formula, symmetry, system, theory, remark, result
zinc tungsten oxide, -, "(001)-oriented film, approximately 7 Å thick, with S on the outermost O sites", HSE06 hybrid DFT, -, CBM depth below vacuum 4.74 eV
InAl3C3, "P-6m2, no. 187", "Sn_In defect, substituted fraction x = 1/4", vdW-DF-C09, doubtful: it includes the strain energy of another functional's geometry, substitutional energy -0.06 eV
NaSrP (10-10) surface, "P-62m, no. 189", thickness t = 6.7 Å, DFT (PBE), -, ionization potential 2.82 eV
Ca3Au3PSb2, "P-6, no. 174", -, r2SCAN meta-GGA, -, calculated electronic band gap 0.00 eV